First-principles data

Compound	Symmetry	Case	Functional	Remark	Relative energy of the site coordinated by 4 C, 4.7 Å from the fault centre towards the anion-terminated face [eV]	Site energy at 4.7 Å from the fault center toward the cation face, next to 4 Si and 6 C [eV]	Relative energy of the site coordinated by 3 C, 12.4 Å from the fault centre towards the anion-terminated face [eV]	E_site (12.7 Å from the fault midplane toward the cation face, neighbors: 3 C) [eV]	Site energy at 14.8 Å from the fault center toward the cation face, next to 4 Si and 6 C [eV]
SiC	P63mc	interstitial Li at the double Shockley stacking fault (6,2) on (0001), 4H polytype, Zhdanov numbers counted towards the Si face, charge +1, relative to its lowest site in the bulk on the polar fault's lower-energy side	r2SCAN (VASP)	not checked against measurements; uncertain by about 0.01 eV from the potential step across the fault	0.013	1.646	0.186	0.444	1.645